{"compound": "tetragonal Zr₂Ta₂AgAu", "space_group": "P4mm", "method": "SOGGA11", "electronic density of states near the Fermi level (within about 0.4 eV) [states/eV per atom]": 0.857, "mixing energy relative to ZrTaAg and ZrTaAu in the P4/nmm structure [meV per atom]": 0.118}